According to optPBE-vdW, GeSbSe₃ in R3̄, No. 148 (remark: doubtful: the gap is so narrow that the bands may be crossed or inverted) has a computed band gap of 0.12 eV.
At the SCAN level, HfAg₂LiNaS₄ in P4̄2m, No. 111 (+1% (001) biaxial strain) shows an E_strain of 1.119 meV per atom and a mean in-plane stress (negative in compression) of 0.754 GPa.
According to PBEsol, Rb2Sb2STe2Se in P1 (remark: doubtful) has a hole effective mass (harmonic mean over directions) of 1.099 m0.
At the PET-OMAD-S (machine-learned potential) level, GaZnCuIr in I4̄m2, No. 119 (remark: without LO-TO splitting) shows a top zone-centre optical mode of 212 cm^-1.
At the HSE06 level, Ga₂AuLa₃ in P4/mmm, No. 123 (-1.5% (001) biaxial strain) shows a lowest zone-centre optic mode frequency (negative when imaginary) of 46.75 cm^-1.
According to optB86b-vdW, Bi₃SbS₄Te₂ in Pm, No. 6 (remark: doubtful) has an average electron effective mass of 0.17 m0.
According to rVV10, AlGaEu₂ in R3m, No. 160 has a density of 5.854 g cm⁻³, an average nearest-neighbour interatomic distance of 2.885 angstrom, a lattice parameter along the a axis of 4.518 angstrom, a c-axis lattice parameter of 19.28 angstrom and an avg. NN distance at the Eu site (6 neighbors) of 3.263 angstrom.
At the HSE06 level, Ta₂BaNaO₆ in P4/mmm, No. 123 shows a density of electronic states g(E) within roughly 0.2 eV on either side of the Fermi level of 0.149 states/eV per atom.